Calculated properties

## calcium nickel manganese oxide (Ca3NiMn6O16) (space group Cm)
r²SCAN results
energy of formation: -2.31 eV per atom

## Fe2H3MnO10Sn2 (space group Pmn21)
r2SCAN+U results
energy of formation: -1.64 eV per atom

## rubidium magnesium chromium fluoride (Rb2MgCrF6) (space group P4/mmm)
r2SCAN+U results
energy of formation: -3.20 eV per atom

## vanadium tungsten carbide (VW2C3) (space group R-3m)
r²SCAN results
energy of formation: -0.27 eV per atom

## BiAcTe (space group I4/mmm)
GGA-PBE results
energy of formation: -1.21 eV per atom

## sodium zinc tin sulfide (Na2ZnSn2S6) (space group Fdd2)
r2SCAN+rVV10 results
energy of formation: -0.85 eV per atom

## rhodium telluride (Rh2Te) (space group Fm-3m)
GGA-PBE results
energy of formation: -0.16 eV per atom

## strontium lanthanum bismuth oxide (Sr2LaBiO6) (space group P21)
GGA-PBE results
energy of formation: -2.35 eV per atom

## AlBS3 (space group C2/m)
r2SCAN+rVV10 results
energy of formation: -0.75 eV per atom

## BrLa2O2 (space group P4/nmm)
r2SCAN+rVV10 results
energy of formation: -3.23 eV per atom

## BHgO2 (space group P21/c)
r2SCAN+rVV10 results
energy of formation: -1.73 eV per atom

## leonardsenite (MgAlF5·2H2O)
r2SCAN+rVV10 results
energy of formation: -2.60 eV per atom

## Mg2Co3O5 (space group P-1)
r2SCAN+U results
energy of formation: -1.96 eV per atom

## Ni-Zn compound Ni3Zn (space group Pm-3m)
r²SCAN results
energy of formation: -0.10 eV per atom

## calcium manganese fluoride (Ca7Mn3F20) (space group P21/c)
r2SCAN+U results
energy of formation: -3.85 eV per atom

## LaCdPb (space group P-62m)
r²SCAN results
energy of formation: -0.54 eV per atom

## YBC3 (space group Pbam)
GGA-PBE results
energy of formation: -0.24 eV per atom

## Al2Br5GaTe (space group Pm)
HSEsol results
energy of formation: -0.96 eV per atom

## lutetium rhenium boride (Lu3Re7B2) (space group R-3m)
r²SCAN results
energy of formation: -0.28 eV per atom

## rubidium potassium bromide (RbKBr) (space group P3m1)
r2SCAN+rVV10 results
energy of formation: -1.26 eV per atom

## C3N4 (space group P1)
r2SCAN+rVV10 results
energy of formation: 0.24 eV per atom

## molybdenum beryllium boride (MoBeB) (space group Pnma)
r²SCAN results
energy of formation: -0.40 eV per atom

## B2GdO6V (space group R-3)
r²SCAN results
energy of formation: -2.95 eV per atom

## sodium thallium gallium fluoride (NaTl2GaF6) (space group Fm-3m)
r²SCAN results
energy of formation: -2.62 eV per atom